| Compound | Space group | System | Functional | Remark | Result |
|---|---|---|---|---|---|
| Si(100)-(2×1), with one F on each dimer atom | - | recoil ejection of F from the surface, kick 25° from the outward normal at a random open azimuth to the F atom, which has 1 F-Si bond to the surface and is outermost, 1.18 nm² cell at 0 K | r²SCAN molecular dynamics | this method missed its lab check on differences between elements' cohesive energies | recoil ejection threshold 7.33 eV; threshold recoil energy as a multiple of the removal energy without relaxation 1.28 |
| amorphous Ga-Zn-O with Ga:Zn = 2:1 | - | O atom (neighbours Ga at 1.90 Å (which has 4 O), Ga at 1.94 Å (3 O), Zn at 1.97 Å (4 O), Zn at 2.12 Å (4 O); 2.9 Å from the defect) at interstitial H (charge -1; as H on metal; nearest metals Ga at 1.6 Å, Ga at 1.9 Å, Ga at 2.6 Å, Zn at 2.7 Å and Zn at 3.2 Å) | r2SCAN | such values missed their lab check; a learned potential made the glass; usually not the lowest form at this charge; the sign means little, as η is near 1 | ¹⁷O NMR quadrupolar coupling parameter C_Q 3.01 MHz; electric field gradient asymmetry parameter 0.95 |
| nickel silicide NiSi | Pnma | - | r2SCAN | not checked against measurements | Schottky defect formation energy per formula unit, non-interacting defects 2.73 eV; formation energy of a well-separated antisite pair 4.19 eV; Ni Frenkel pair formation energy for well-separated defects 2.68 eV; Si Frenkel pair formation energy for well-separated defects 5.02 eV |
| wurtzite ZnO | P63mc | As on Zn's site, charge +3, no free-carrier scattering, 1e20 defects/cm³, averaged over directions | PBEsol (partly with r²SCAN force constants) + T-matrix and Boltzmann transport | the same calculation in r2SCAN missed its lab check on dopants that give free carriers; the defect's scattering is probably a little low | decrease in the lattice contribution to the thermal conductivity at 300 K 45 %; excess thermal resistivity at 300 K 17 m K/kW |
| isolated Ne⁰–S⁰ atom pair | - | lowest electronic state found | scalar-relativistic r²SCAN | - | energy separation of the two lowest-lying electronic configurations found at an internuclear distance of 0.15 Å 0.47 eV; energy separation of the two lowest-lying electronic configurations found at an internuclear distance of 0.2 Å 0.01 eV; energy separation of the two lowest-lying electronic configurations found at an internuclear distance of 0.25 Å 0.21 eV; energy separation of the two lowest-lying electronic configurations found at an internuclear distance of 0.3 Å 0.17 eV; energy separation of the two lowest-lying electronic configurations found at an internuclear distance of 0.35 Å 0.17 eV; energy separation of the two lowest-lying electronic configurations found at an internuclear distance of 0.4 Å 0.67 eV |
| Hf0.5Zr0.5O2:Ge (Pca2₁, Ge on 6.25% of cation sites) | - | (111) film at -2% biaxial strain, one quasi-random Hf15Zr15Ge2O64 cell, uniform polarization reversal with the polar and spacer layers swapping roles | PBEsol | not checked against measurements | ΔE_sw (switching barrier) 19.6 meV per formula unit; total energy change on polarization reversal with the dopant configuration frozen -0.4 meV per formula unit; P_sp (half the switching charge along c) 49.2 μC/cm² |
| a-InGaZnO (In:Ga:Zn = 1:1:2) | - | Ga atom (bonded to 4 O; 3.65 Å from the defect) at an O vacancy holding one H (charge -1; as H on metal; the missing O was bonded to 2 Ga and 1 Zn; nearest metals In at 1.8 Å, Zn at 2.1 Å, Ga at 2.7 Å, In at 3.0 Å and Ga at 3.1 Å) | LAK on r²SCAN geometries | such values missed their lab check; a learned potential made the glass; it may ionize in a larger cell; metals trap two of the electrons, and in HSE06 such forms are almost never as stable as charge +1 | NQCC C_Q for Ga-71 -32.4 MHz |
| OH-terminated amorphous Al2O3 (7.2 OH nm⁻²) | - | GeH4 adsorbed, 1.11 nm² cell, gas at 10 Pa | transition-state theory on r²SCAN+rVV10 | not checked against measurements; includes a surface proton's move; one patch of a glass that a learned potential made; the slab has a lower form | base-10 logarithm of the equilibrium fractional coverage of the intact adsorbate at 250 °C, without reactions -7.2 |
| amorphous form of Ga2O3 | - | O atom (bonded to 3 Ga; 2.80 Å from the defect) at an O vacancy holding one H (charge +1; as H on metal; the missing O was bonded to 3 Ga; nearest metals Ga at 1.9 Å, Ga at 2.2 Å, Ga at 2.3 Å, Ga at 3.3 Å and Ga at 3.7 Å) | r2SCAN | such values missed their lab check; a learned potential made the glass | ¹⁷O NMR quadrupolar coupling parameter C_Q 6.96 MHz; electric field gradient asymmetry parameter 0.47 |
| OH-terminated amorphous HfO2 (6.7 OH nm⁻²) | - | reaction O-H* + MoCl5 → O-MoCl4* + HCl at a full inhibitor layer of ethanol (bound by EtOH + OH* → C2H5O* + H2O; 5.9 per nm²), less one molecule per cell,, 1.19 nm² cell | r²SCAN+rVV10 | not checked against measurements; one patch of a glass that a learned potential made; the separated products may be too high | ΔE_r for non-interacting reactants going to non-interacting products 0.24 eV |
| [Cr(H2O)6]³⁺(aq) + C6H5N3(aq) ⇌ [Cr(C6H5N3)(H2O)5]³⁺(aq) + H2O | - | ligand, in any protonation state: benzotriazole | ωB97M-V/SMD//B3LYP-D4 with 12 explicit outer waters | this method missed its lab check; the method's mean absolute error on like measurements is 1.8 log units | base-10 logarithm of the binding constant K at 25 °C 1.0; standard molar Gibbs energy of reaction at 25 °C -5.8 kJ/mol |
| a-InGaZnO (In:Ga:Zn = 1:3:6) | - | Zn atom (bonded to 5 O; 3.31 Å from the defect) at interstitial H (charge -1; as a hydroxyl; nearest metals Zn at 2.4 Å, Zn at 2.5 Å, Ga at 2.8 Å, Ga at 2.9 Å and Zn at 2.9 Å) | r2SCAN | such values missed their lab check; a learned potential made the glass; it may ionize in a larger cell; metals trap two of the electrons, and in HSE06 such forms are almost never as stable as charge +1 | zinc-67 quadrupolar coupling C_Q -16.3 MHz; electric field gradient asymmetry parameter 0.42 |
| electron-attachment-induced cleavage of vapor-phase GeOI into neutral GeO and the atomic iodine anion | - | - | PBE0-D3(BJ)//ωB97X-D3(BJ) | not checked against measurements | thermochemical threshold E_th(0 K) -2.39 eV |
| Si-CH3-terminated amorphous SiO2 (4.1 groups per nm²) | - | reaction Mo(CO)6 → MoC6O6(CH3)* (in which the surface's Si-C bond parts, with what it took from the surface in brackets), 1.45 nm² cell | ωB97M-V//r²SCAN+rVV10 | not checked against measurements; may include the release of crowding strain; one patch of a glass that a learned potential made; the slab may have a lower form | reaction energy from the separated reactants to the adsorbed products 0.23 eV |
| ligand-dissociation step Rh(cyclo[CCHCHCHCH])* ⟶ Rh* + cyclo[CCHCHCHCH]* at the Rh(211) surface | - | - | rev-vdW-DF2 | this method missed its lab check | activation energy (E_a) relative to the adsorbed reactant state 0.95 eV |
| clean Au(111) surface | - | etch step CHF3(g) → CHF2 (on 1 Au) + F (on 2 Au) (CHF3 breaking its C-F bond), 1.16 nm² cell | r²SCAN+rVV10 | not checked against measurements; a structure isn't fully relaxed | forward activation barrier starting from the adsorbed reactant 2.54 eV; apparent activation barrier relative to the separated reactants 2.31 eV; reverse barrier 1.09 eV; E_a,overall (largest rise from any state to a later one) 2.54 eV |
| pristine RuAl(110) | - | C atom (bonded to 3 H and C; one of 3 alike) of intact adsorbed (2,4-dimethylpentadienyl)(ethylcyclopentadienyl)ruthenium, coverage 1.00 per nm² | r²SCAN ΔSCF on r²SCAN+rVV10 geometries | its lab check passed, but had no case like this; partly dissociated, with a bond stretched by over 18% | binding energy E_b of the carbon 1s level with respect to the Fermi energy after calibration to one experimental line 284.93 eV |
| layered hexagonal (held flat) Al0.75Sc0.25N with Zn on 6.25% of the cation sites and compensating vacancies on 2.08% of the N sites | - | stress-free, one quasi-random Al33Sc12Zn3N47 cell | LDA | not checked against measurements | total energy relative to the wurtzite structure 64.2 meV per formula unit |
| gaseous IrCl(PF3)2 | - | name: chlorobis(trifluorophosphine)iridium | ωB97M-V//ωB97X-D3(BJ) | - | r_rms of the extra electron's orbital in the relaxed anion 2.0 Å |
| Si dangling bond (backed by two O and one Si) with added H near the interface of SiO2 on Si0.75Ge0.25(110) strained to Si | - | 1.4 Å into the amorphous SiO2 from interface 1 | r2SCAN | one site in one model; a lower structure may be missing; the same calculation in HSE06 missed its lab check | binding energy with respect to atomic H (positive = exothermic binding), q = 0 → 0 3.82 eV; E_b vs. free H atom (E_F = E_V of Si0.75Ge0.25, positive when bound) 3.77 eV; binding energy with respect to free atomic hydrogen for a mid-gap Fermi level in Si0.75Ge0.25 (positive means favourable) 3.82 eV; hydrogen binding energy referenced to the isolated atom in the n-type limit (Fermi energy at the CBM of Si0.75Ge0.25, positive if favorable) 3.82 eV |
| clean monoclinic ZrO2(-111) surface | - | surface Zr atom (bonded to 6 O, and to Cl of the adsorbate; 1.3 Å below the adsorbate-free surface's top heavy atom; one of 4 alike) beside reacted Si2Cl6 (split into Cl4Si2 (on O and Zr) and 2 × Cl (on Zr)), coverage 0.75 per nm² | r²SCAN ΔSCF on r²SCAN+rVV10 geometries | its lab check passed, but had no case like this; its calibration, in a metal, may not carry over; other products may be lower; less sure for a transition metal in a compound | BE(Zr 3d5/2) relative to E_vac of the surface prior to adsorption (single-line experimental calibration) 186.72 eV |
| amorphous In-Zn oxide (In:Zn = 1:1) | - | O atom (bonded to 2 In and 2 Zn; 3.89 Å from the defect) at an O vacancy holding two H (charge 0; as two H on metals; the missing O was bonded to 4 In; nearest metals In at 2.1 Å, In at 2.2 Å, In at 2.2 Å, In at 2.3 Å and Zn at 3.5 Å) | r2SCAN | such values missed their lab check; a learned potential made the glass | ¹⁷O NMR quadrupolar coupling parameter C_Q 1.83 MHz; electric field gradient asymmetry parameter 0.22 |
| parallel bilayer InSe with AbbA BccB stacking | - | sites lettered from the bottom, anions in capitals, in an applied vertical field D/ε0, positive upward, atoms held fixed, steps are vacuum above minus below, without the applied field's own drop | LDA | not checked against measurements | electrostatic potential step Δφ at 2 V/nm 2891.9 mV |
| gas-phase ligand-exchange reaction SiHCl3 + Si2H6 → SiH2Cl2 + SiH3SiH2Cl | - | - | PBE0-D3(BJ)//ωB97X-D3(BJ) | not checked against measurements | 298 K reaction enthalpy 8.8 kJ/mol |